suzukiite (BaO7Si2V); r2SCAN+U; C44 38.4 GPa; C55 76.7 GPa; C66 30.5 GPa
Pt4Si4Sr in I422; r²SCAN; CIELAB lightness L* 70; CIELAB red-green coordinate a* 0.00; CIELAB b* -9; CIELAB chroma 9
Cu2NiAl in Pmmn; r²SCAN; Vzz(Cu) -0.58 ×10²¹ V/m²; electric field gradient asymmetry η at the copper nucleus 0.62; magnitude of the Cu quadrupole coupling constant 3.06 MHz; highest zero-field quadrupole resonance frequency of the Cu nuclei 1.63 MHz; Vzz(Ni) -1.92 ×10²¹ V/m²; electric field gradient asymmetry η at the nickel nucleus 0.83
La3Ni8Sr in R3m; r²SCAN; ΔEf -0.17 eV per atom
FNa5O16Si4Tm4 in I-4; r²SCAN; Bader volume averaged over Na sites 8.3 Å3; Bader volume averaged over Tm sites 11.8 Å3; Bader volume averaged over Si sites 2.7 Å3; Bader volume averaged over O sites 14.9 Å3; Bader volume averaged over F sites 11.2 Å3
Zr3Mn2Ag in P4/mmm; r²SCAN; first-neighbor distance r(Zr–Mn) 2.90 Å; first-neighbor distance r(Zr–Ag) 3.05 Å
Cs2I5OPa in I4mm; r2SCAN+rVV10; mean atomic volume 44.0 A^3/atom
C42H18F8O4 in P-1; r2SCAN+rVV10 shifted to the HSE06 gap; n(589 nm) at 53° from the a axis 1.24; n(589 nm) at 40° from the a axis 2.26; refractive index n for 589 nm light polarised at 41° to the c axis 2.67
AgClHgSe in Pbam; r2SCAN+rVV10; ΔEf -0.47 eV per atom
Al4ScY in F-43m; r²SCAN; 4d-projected electron count per Y site in the occupied bands 2.3; yttrium 4d band centre (filled states only, Fermi level at zero) -1.90 eV; 3d-projected electron count per Sc site in the occupied bands 1.8; scandium 3d band centre (filled states only, Fermi level at zero) -1.34 eV; 3p-projected electron count per Al site in the occupied bands 2.3; aluminum 3p band centre (filled states only, Fermi level at zero) -3.22 eV
Mo2NbTi in P4/mmm; r²SCAN; 3d-projected electron count per Ti site in the occupied bands 2.8; titanium 3d band centre (filled states only, Fermi level at zero) -1.40 eV; 4d-projected electron count per Nb site in the occupied bands 4.2; niobium 4d band centre (filled states only, Fermi level at zero) -2.06 eV; 4d-projected electron count per Mo site in the occupied bands 5.4; molybdenum 4d band centre (filled states only, Fermi level at zero) -1.81 eV
Br8CsTl2Zr in P2/m; r2SCAN+rVV10; 4p-projected electron count per Br site in the occupied bands 5.3; bromine 4p band centre (filled states only, Fermi level at zero) -2.42 eV
MnNi4Sc in F-43m; r²SCAN; bulk modulus B 164 GPa
Au14MgZn in P4/mmm; r²SCAN; mean atomic volume 17.2 A^3/atom
α-AlF6Li3; r²SCAN; bulk modulus B 67 GPa
PdTe in Imm2; r²SCAN; average Pd Bader charge -0.15 e; average Te Bader charge 0.15 e